{"formula": "D022 TaAl3", "case": "substitutional Mn impurity at the Ta site (Mn_Ta), 1 in 9", "xc": "optB88-vdW", "electronic DOS in a window of about ±0.4 eV centered on the Fermi energy [states/eV per atom]": 0.207, "spin polarisation in the vicinity of the Fermi level [%]": 6.64, "net spin magnetization integrated over the cell [Bohr magnetons]": 1.886, "maximum local spin moment [Bohr magnetons]": 2.038}
{"formula": "ordered FeGe0.5Si0.5", "sg": "#123", "case": "substitutional Sb impurity at the Si site (Sb_Si), 1 in 8", "xc": "r²SCAN+SOC", "remark": "doubtful: the average over energy may be far from the value at the Fermi level itself, and can even change the other way", "electronic DOS in a window of about ±0.4 eV centered on the Fermi energy [states/eV per atom]": 0.596}
{"formula": "Hf2TaIr", "sg": "P4/mmm", "case": "neutral Ta-on-Ir antisite, 32-atom cell", "xc": "rev-vdW-DF2", "electronic DOS in a window of about ±0.4 eV centered on the Fermi energy [states/eV per atom]": 0.919}
{"formula": "Pd15WAl32", "sg": "#229", "xc": "revTPSS", "remark": "doubtful", "electronic DOS in a window of about ±0.4 eV centered on the Fermi energy [states/eV per atom]": 0.376}
{"formula": "HfTa3C4", "sg": "#65", "xc": "HSE06", "electronic DOS in a window of about ±0.4 eV centered on the Fermi energy [states/eV per atom]": 0.241}
{"formula": "TiMnS4", "sg": "#10", "case": "substitutional As impurity at the S site (As_S) (next to 1 Mn and 2 Ti), 1 in 24", "xc": "LDA", "electronic DOS in a window of about ±0.4 eV centered on the Fermi energy [states/eV per atom]": 0.412, "spin polarisation in the vicinity of the Fermi level [%]": -23.70, "net spin magnetization integrated over the cell [Bohr magnetons]": 15.92, "maximum local spin moment [Bohr magnetons]": 2.626}
{"formula": "Ti3Nb2CN4", "sg": "#12", "case": "substitutional Hf impurity at the Ti site (Hf_Ti) (next to 2 C and 4 N), 16.7% Hf", "xc": "PBEsol", "remark": "doubtful: the cells may differ in a second way, such as a distortion that only some of them made, so their differences needn't come from the stated change", "electronic DOS in a window of about ±0.4 eV centered on the Fermi energy [states/eV per atom]": 0.365}
{"formula": "UAu2Sn", "sg": "#166", "case": "substitutional Al impurity at the Sn site (Al_Sn), 1 in 8", "xc": "r2SCAN", "remark": "doubtful: the cells may be in different spin or electronic states, so their differences needn't come from the stated change", "electronic DOS in a window of about ±0.4 eV centered on the Fermi energy [states/eV per atom]": 0.635, "maximum local spin moment [Bohr magnetons]": 2.569}
{"formula": "Sc4Pd2AgIn", "sg": "#166", "xc": "r²SCAN+D3(BJ)-ATM+SOC", "electronic DOS in a window of about ±0.4 eV centered on the Fermi energy [states/eV per atom]": 0.705}
{"formula": "PdIn", "sg": "C2/m", "xc": "HISS", "electronic DOS in a window of about ±0.4 eV centered on the Fermi energy [states/eV per atom]": 0.292}
{"formula": "TaO", "sg": "#221", "case": "substitutional Sb impurity at the Ta site (Sb_Ta), 1 in 12", "xc": "r2SCAN", "remark": "doubtful: the average over energy may be far from the value at the Fermi level itself, and can even change the other way", "electronic DOS in a window of about ±0.4 eV centered on the Fermi energy [states/eV per atom]": 0.257}
{"formula": "L12 Ni3In", "case": "substitutional As impurity at the In site (As_In), 1 in 8", "xc": "r2SCAN", "electronic DOS in a window of about ±0.4 eV centered on the Fermi energy [states/eV per atom]": 0.734, "spin polarisation in the vicinity of the Fermi level [%]": -44.88, "net spin magnetization integrated over the cell [Bohr magnetons]": 6.234, "maximum local spin moment [Bohr magnetons]": 0.299}
{"formula": "Cs2PdAuO4", "sg": "Amm2", "xc": "r²SCAN+SOC", "electronic DOS in a window of about ±0.4 eV centered on the Fermi energy [states/eV per atom]": 0.548}
{"formula": "Sc4Pt3Ag", "sg": "R-3m", "case": "neutral Pt vacancy (14-fold site), 32-atom cell", "xc": "PBEsol", "electronic DOS in a window of about ±0.4 eV centered on the Fermi energy [states/eV per atom]": 0.725}
{"formula": "ZnPbSe2", "sg": "#123", "xc": "optB88-vdW", "electronic DOS in a window of about ±0.4 eV centered on the Fermi energy [states/eV per atom]": 0.240}
{"formula": "Nb12Al3Sn", "sg": "#47", "case": "neutral Al monovacancy (V_Al) (site 1 of 2), 32-atom cell", "xc": "PBEsol", "electronic DOS in a window of about ±0.4 eV centered on the Fermi energy [states/eV per atom]": 1.203}
{"formula": "Ga2AlN2P", "sg": "#156", "case": "substitutional In impurity at the Ga site (In_Ga) (next to 4 N), 1 in 8", "xc": "LDA", "electronic DOS in a window of about ±0.4 eV centered on the Fermi energy [states/eV per atom]": 0.085}
{"formula": "ordered Sc3.5Ga1.5N", "sg": "#65", "case": "neutral Ga self-interstitial (Ga_i), 24-atom cell", "xc": "r²SCAN+SOC", "electronic DOS in a window of about ±0.4 eV centered on the Fermi energy [states/eV per atom]": 0.444}
{"formula": "U3Si2C2", "sg": "#139", "case": "neutral U monovacancy (V_U) (18-fold site), 35-atom cell", "xc": "PBEsol", "electronic DOS in a window of about ±0.4 eV centered on the Fermi energy [states/eV per atom]": 1.603, "spin polarisation in the vicinity of the Fermi level [%]": 23.64, "net spin magnetization integrated over the cell [Bohr magnetons]": 9.998, "maximum local spin moment [Bohr magnetons]": 0.707}
{"formula": "L12 AuCu3", "sg": "Pm-3m", "xc": "LDA", "electronic DOS in a window of about ±0.4 eV centered on the Fermi energy [states/eV per atom]": 0.293}
{"formula": "MgLa3Al2", "sg": "P-3m1", "xc": "r²SCAN+SOC", "electronic DOS in a window of about ±0.4 eV centered on the Fermi energy [states/eV per atom]": 0.689}
{"formula": "Y8GaSb3Te4", "sg": "#166", "xc": "HSEsol", "electronic DOS in a window of about ±0.4 eV centered on the Fermi energy [states/eV per atom]": 0.238}
{"formula": "Sc6Au5Ga", "sg": "Cmmm", "xc": "optB88-vdW", "electronic DOS in a window of about ±0.4 eV centered on the Fermi energy [states/eV per atom]": 0.779}
{"formula": "TiCu4ZnAl2", "sg": "#123", "xc": "vdW-DF2", "electronic DOS in a window of about ±0.4 eV centered on the Fermi energy [states/eV per atom]": 0.409}
{"formula": "ordered AlZrTe0.5Se0.5", "sg": "#99", "xc": "r²SCAN+rVV10", "electronic DOS in a window of about ±0.4 eV centered on the Fermi energy [states/eV per atom]": 0.639}
{"formula": "Ag6Cu", "sg": "#148", "case": "neutral Ne at an interstitial site (Ne_i), 28-atom cell", "xc": "PBEsol", "electronic DOS in a window of about ±0.4 eV centered on the Fermi energy [states/eV per atom]": 0.260}
{"formula": "CaScGa", "sg": "P4/nmm", "case": "neutral Ca vacancy, 24-atom cell", "xc": "PBEsol", "electronic DOS in a window of about ±0.4 eV centered on the Fermi energy [states/eV per atom]": 0.873}
{"formula": "Hf3Zr5N8", "sg": "P-1", "xc": "PBEsol", "electronic DOS in a window of about ±0.4 eV centered on the Fermi energy [states/eV per atom]": 0.304}
{"formula": "Zr2AgS4", "sg": "#227", "xc": "HISS", "electronic DOS in a window of about ±0.4 eV centered on the Fermi energy [states/eV per atom]": 0.344}
{"formula": "LaScC", "sg": "Pmmn", "case": "Y substituting for La, 1 in 12", "xc": "r2SCAN", "electronic DOS in a window of about ±0.4 eV centered on the Fermi energy [states/eV per atom]": 0.800}
{"formula": "Bi3S4", "sg": "#166", "case": "substitutional P impurity at the S site (P_S) (3-fold site), 1 in 16", "xc": "LDA", "electronic DOS in a window of about ±0.4 eV centered on the Fermi energy [states/eV per atom]": 0.335}
{"formula": "Ba2ScIrO6", "sg": "#225", "case": "neutral Ba self-interstitial (Ba_i), 30-atom cell", "xc": "BEEF-vdW", "electronic DOS in a window of about ±0.4 eV centered on the Fermi energy [states/eV per atom]": 0.324, "spin polarisation in the vicinity of the Fermi level [%]": -43.41, "net spin magnetization integrated over the cell [Bohr magnetons]": 3.965, "maximum local spin moment [Bohr magnetons]": 1.012}